Simulation summary

Compound & System & Theory & Remark & Result \\
\hline
pristine rhodium (111) substrate & C atom (bonded to 2 H and 2 C; one of 2 alike) of intact adsorbed Ru(EtCp)2, adsorbed at an areal density of 1.01/nm² & PBEsol ΔSCF on r2SCAN+rVV10 geometries & its lab check passed, but had no case like this; partly dissociated, with a bond stretched by over 18% & C 1s core-level binding energy relative to E$_F$ (calibrated against one experimental peak) 284.91 eV \\
Si & substitutional N dopant neighboring a substitutional B dopant, charge 0, atom: Si with 1 N at 1.84 Å and 3 Si at 2.37 to 2.43 Å, 1.8 Å from the defect & HSE06 ΔSCF on r2SCAN geometries & such values missed their lab check; one k-point can split like atoms by about 0.3 eV; the frozen core may make Si's shifts 10 to 20% too large & Si 2p core-level binding energy shift from the defect-free crystal 0.98 eV \\
CH3C(CH)CH2 adsorbed on Ru(10-15) & - & RPBE//rev-vdW-DF2 & the same calculation in rev-vdW-DF2 missed its lab check & E$_{form}$ using CH$_4$ gas and H$_2$ gas as references 3.75 eV \\
interstitial H atom close to the interface between Al$_2$O$_3$ and 4H-SiC(0001) & 2.5 Å into the 4H-SiC from interface 1, the Si face, (0001), of 4H-SiC against Al2O3, bonded to 1 C + 1 Si at charge +1, bonded to 3 Si at charge -1 & hybrid DFT (HSE06) & one site in one model; shallow levels aren't counted; its depth differs with its charge & most stable defect charge state at the valence-band edge of 4H-SiC 1 e; thermodynamically stable charge state with the Fermi level at the 4H-SiC CBM -1 e \\
gas-phase ion-pair formation e⁻ + Se(NMe2) → Se⁻ + NMe2⁺ + e⁻ & - & ωB97M-V//ωB97X-D3(BJ) & not checked against measurements; a ground state's spin is unsure; the ion is taken intact, though it has a lower isomer & thermodynamic energy threshold E$_{thr}$ at 0 K 9.29 eV \\
amorphous HfF$_4$ & reaction Hf* + 4 F* + NH3(g) → Hf vacancy + HfF4(NH3)(g) at a top Hf atom (originally bonded to 6 F), lateral cell area of 1.39 nm² & HSE06-D3(BJ)//r2SCAN+rVV10 & not checked against measurements; one site of one small amorphous model & overall reaction energy per removed atom 1.66 eV \\
Al$_2$O$_3$/As-terminated GaAs(001) & model's 48 Ga atoms bonded to four As in the GaAs in a stack & PBEsol on HSE06 geometries & atoms' shifts narrowly missed their lab check; one small model of the interface & mean initial-state Ga 2p binding energy shift relative to the average in the GaAs interior -0.01 eV; minimum Ga 2p binding-energy shift in the initial-state approximation, referenced to the mean line inside the GaAs -0.25 eV; maximum Ga 2p BE shift in the initial-state approximation, referenced to the mean BE inside the GaAs 0.22 eV \\
clean Si-Co-Si trilayer-terminated CoSi$_2$(111) & Si atom (in Cl5Si2; bonded to 2 Cl and Si, and to Co of the surface) of reacted Si2Cl6 (split into Cl5Si2 (on Co) and Cl (on Co and Si)), adsorbed at an areal density of 0.91/nm² & r2SCAN on r2SCAN+rVV10 geometries & other products may be lower & ground-state Bader charge of Si 1.52 e; Bader charge of Si with the core hole (hole charge included) 0.58 e; number of electrons gained by the adsorbate on core-hole formation from Bader analysis, which overestimates the charge transfer 0.95 \\
bcc Mo Σ33 (33.6°) asymmetric grain boundary (-2 -13 5)/(-3 -3 2) with an O interstitial & 90 sites prescreened with a machine-learned potential, this one at rank 76 from the most stable, 0.72 solute atoms per square nanometre & r2SCAN + Landauer transport & this method missed its lab check on pure metals' clean boundaries & solute contribution to the specific grain boundary resistance 0.088 fΩ m²; resistance-area product 0.927 fΩ m²; average reflection probability R for electrons incident from the (-2 -13 5) grain 53.3 %; average reflection probability R for electrons incident from the (-3 -3 2) grain 52.6 %; Landauer conductance divided by cross-sectional area 0.5713 ×10¹⁵ S/m² \\
amorphous In-Zn mixed oxide with a molar In-to-Zn ratio of 1:2 & Zn atom (neighbours O at 1.86 and 1.89 Å; nearest metal Zn at 2.65 Å; 2.22 Å from the defect) with the most spin in its sphere at an O vacancy holding one H (charge 0; as H on metal; the missing O was bonded to 1 In and 3 Zn; nearest metals Zn at 2.0 Å, Zn at 2.2 Å, Zn at 2.3 Å, In at 2.4 Å and Zn at 2.7 Å) & HSE06 on r2SCAN geometries & not checked against measurements; a learned potential made the glass; it may ionize in a larger cell; the isotropic part lacks core polarization; this form is never the stable one in HSE06 & contact hyperfine coupling to the Zn-67 nucleus 304 MHz; ⁶⁷Zn HFC tensor principal value of least magnitude 291 MHz; principal ⁶⁷Zn HFCC (middle in magnitude) 298 MHz; principal value of A(⁶⁷Zn) with the largest magnitude 325 MHz \\
HfO$_2$ in the tetragonal P42/nmc structure with Pb replacing 3.12% of the cations, charge-balanced by vacancies on 1.56% of the O sites & 0 GPa, Hf$_{31}$PbO$_{63}$ quasirandom supercell, single configuration & r2SCAN+rVV10 & the tetragonal cell is distorted, and is tetragonal only on average & mean Z* of Pb 3.37 e; mean Z* of Hf 5.24 e; mean Z* of O -2.63 e \\
bare amorphous InGaZnO4 & surface Zn atom (bonded to 3 O, and to F of the adsorbate; 1.6 Å below the adsorbate-free surface's top heavy atom; one of 2 alike) beside reacted ClF3 (split into ClF2 (on In and O) and F (on Zn)), coverage 0.86 per nm² & r2SCAN ΔSCF on r2SCAN+rVV10 geometries & its lab check passed, but had no case like this; one small patch, and a learned potential made the glass; its calibration, in a metal, may not carry over; other products may be lower & Zn 2p3/2 core-electron binding energy (CEBE) from the adsorbate-free substrate's vacuum level on a scale anchored to one measured line 1027.39 eV \\